* PbSnSSe (space group #38), -0.8% uniaxial strain along [100]: rev-vdW-DF2 a-axis lattice constant 4.256 Å, b lattice parameter 4.228 Å, unit-cell parameter c 11.76 Å, crystallographic density D<sub>x</sub> 6.857 g cm⁻³, mean nearest-neighbour (NN) spacing 2.726 Å, minimum distance from Se to its nearest neighbors 2.695 Å
* Pt2Ni2SiGe3 (space group Pm), +1% biaxial strain in the (001) plane: PBEsol a-axis lattice constant 5.493 Å, b lattice parameter 3.592 Å, unit-cell parameter c 5.870 Å, crystallographic density D<sub>x</sub> 10.80 g cm⁻³, mean nearest-neighbour (NN) spacing 2.369 Å, minimum distance from Ni to its nearest neighbors 2.267 Å
* V3Co2NiSi3 (space group P3m1): PBE a-axis lattice constant 3.826 Å, unit-cell parameter c 9.641 Å, crystallographic density D<sub>x</sub> 5.620 g cm⁻³, mean nearest-neighbour (NN) spacing 2.336 Å, minimum distance from Ni to its nearest neighbors 2.338 Å, distance from nickel to the furthest atom in its first coordination sphere 2.578 Å
* Li<sub>3</sub>In intermetallic (space group #139): PBEsol a-axis lattice constant 4.106 Å, unit-cell parameter c 8.495 Å, crystallographic density D<sub>x</sub> 3.146 g cm⁻³, mean nearest-neighbour (NN) spacing 2.903 Å
* La2NP (space group R-3m), -0.5% biaxial strain in the (0001) plane: PBE a-axis lattice constant 3.965 Å, unit-cell parameter c 20.00 Å, crystallographic density D<sub>x</sub> 5.905 g cm⁻³, mean nearest-neighbour (NN) spacing 2.778 Å, minimum distance from N to its nearest neighbors 2.721 Å, distance from nitrogen to the furthest atom in its first coordination sphere 2.721 Å
* ReSSe (space group #160): PBE+D3(BJ) a-axis lattice constant 3.131 Å, unit-cell parameter c 18.92 Å, crystallographic density D<sub>x</sub> 9.220 g cm⁻³, mean nearest-neighbour (NN) spacing 2.435 Å
* Hf<sub>2</sub>Zr<sub>2</sub>N<sub>3</sub> (hafnium zirconium nitride) (space group #160): PBEsol a-axis lattice constant 3.185 Å, unit-cell parameter c 31.60 Å, crystallographic density D<sub>x</sub> 10.44 g cm⁻³, mean nearest-neighbour (NN) spacing 2.242 Å
* HfCoGa<sub>5</sub> intermetallic (space group #123), +0.5% biaxial strain in the (001) plane: PBE a-axis lattice constant 4.174 Å, unit-cell parameter c 6.606 Å, crystallographic density D<sub>x</sub> 8.453 g cm⁻³, mean nearest-neighbour (NN) spacing 2.583 Å, minimum distance from Co to its nearest neighbors 2.459 Å, distance from cobalt to the furthest atom in its first coordination sphere 2.459 Å
* HfSnS<sub>2</sub>Se<sub>2</sub> (space group #10), -0.5% biaxial strain in the (100) plane: PBE+D3(BJ) a-axis lattice constant 5.955 Å, b lattice parameter 3.676 Å, unit-cell parameter c 6.523 Å, crystallographic density D<sub>x</sub> 6.048 g cm⁻³, mean nearest-neighbour (NN) spacing 2.608 Å, minimum distance from Hf to its nearest neighbors 2.543 Å
* La2GaAlO6 (space group I4/m): PBEsol a-axis lattice constant 5.389 Å, unit-cell parameter c 7.721 Å, crystallographic density D<sub>x</sub> 6.969 g cm⁻³, mean nearest-neighbour (NN) spacing 2.022 Å
* Sc<sub>2</sub>Cr<sub>3</sub>Co<sub>9</sub>As<sub>7</sub> (scandium chromium cobalt arsenide) (space group #174): PBE a-axis lattice constant 9.457 Å, unit-cell parameter c 3.666 Å
* D019 Ti3Ga (space group P63/mmc), -1.5% biaxial strain in the (0001) plane: PBEsol a-axis lattice constant 5.536 Å, unit-cell parameter c 4.634 Å, crystallographic density D<sub>x</sub> 5.761 g cm⁻³, mean nearest-neighbour (NN) spacing 2.724 Å, minimum distance from Ga to its nearest neighbors 2.768 Å, distance from gallium to the furthest atom in its first coordination sphere 2.796 Å [measured: unstrained Ti3Ga (D0_19 (Ni3Sn type), P63/mmc): a = 5.76 Å]
* VSnS<sub>2</sub>Se<sub>2</sub> (space group #156), +1.6% biaxial strain in the (0001) plane: r2SCAN+D3(BJ) a-axis lattice constant 3.632 Å, unit-cell parameter c 11.73 Å, crystallographic density D<sub>x</sub> 4.855 g cm⁻³, mean nearest-neighbour (NN) spacing 2.531 Å, minimum distance from V to its nearest neighbors 2.405 Å, distance from vanadium to the furthest atom in its first coordination sphere 2.588 Å
* Co<sub>2</sub>InSb (cobalt indium antimonide) (space group #4), -0.75% uniaxial strain along [001]: r2SCAN a-axis lattice constant 4.975 Å, b lattice parameter 4.962 Å, unit-cell parameter c 4.980 Å, crystallographic density D<sub>x</sub> 9.592 g cm⁻³, mean nearest-neighbour (NN) spacing 2.530 Å, minimum distance from Co to its nearest neighbors 2.500 Å
* PtCuGe<sub>2</sub> (platinum copper germanide) (space group #58): PBEsol a-axis lattice constant 5.133 Å, b lattice parameter 6.409 Å, unit-cell parameter c 3.887 Å, crystallographic density D<sub>x</sub> 10.49 g cm⁻³, mean nearest-neighbour (NN) spacing 2.493 Å
* HfZr2TiN4 (space group Pmm2), Pmm2 order with 46% unlike pairs: PBE a-axis lattice constant 3.130 Å, b lattice parameter 5.399 Å, unit-cell parameter c 5.412 Å, crystallographic density D<sub>x</sub> 8.440 g cm⁻³, mean nearest-neighbour (NN) spacing 2.230 Å